Simulation summary

DD-PBE0 on HSE06 geometries run on cubic diamond (C), substitutional sulfur atom (SC), charge +1, spin 1/2, about C3v symmetry, nucleus: S with 4 C at 1.69 to 1.82 Å, part of the defect and with the most spin finished: quadrupole coupling constant (QCC) eQV_zz/h for sulfur-33 = 18.3 MHz, integrated spin magnetization in the atom's Voronoi volume = 0.365 electrons
PBEsol on HSE06 geometries run on baddeleyite-type HfO₂, sulfur-lutetium pair (SO–LuHf), charge 0, spin 1/2, on the O site with 3 Hf at a mean 2.08 Å, about C1 symmetry, nucleus: S with 2 O at 2.35 to 2.57 Å, 3 Hf at 2.44 to 2.76 Å and 1 Lu at 2.89 Å, part of the defect and with the most spin (remark: this charge is never the stable one) finished: quadrupole coupling constant (QCC) eQV_zz/h for sulfur-33 = -27.9 MHz, integrated spin magnetization in the atom's Voronoi volume = 0.503 electrons